rev-vdW-DF2 run on the transition state for diffusion of Cl into the Rh(111) surface, 1.8 Cl atoms/nm², between its most stable site on the surface and that 2.15 to 4.3 Å deep (remark: the saddle leads to a state with a displaced host atom) finished: shortest Cl–Rh distance = 2.17 Å, Bader charge on Cl = -0.34 e